{"formula": "LaRh6Ge3Si", "sg": "P-6m2", "xc": "r²SCAN", "states at the Fermi level per eV per atom of its element (La 5d)": 0.32, "states at the Fermi level per eV per atom of its element (La 4f)": 0.047, "states at the Fermi level per eV per atom of its element (Rh 4d)": 0.42, "states at the Fermi level per eV per atom of its element (Ge 4s)": 0.039, "states at the Fermi level per eV per atom of its element (Ge 4p)": 0.14, "states at the Fermi level per eV per atom of its element (Si 3p)": 0.13}
{"formula": "Pt2HfScSr", "sg": "I-4m2", "xc": "r²SCAN", "states at the Fermi level per eV per atom of its element (Sr 4d)": 0.73, "states at the Fermi level per eV per atom of its element (Sc 3d)": 1.12, "states at the Fermi level per eV per atom of its element (Hf 5d)": 1.68, "states at the Fermi level per eV per atom of its element (Pt 5d)": 0.15}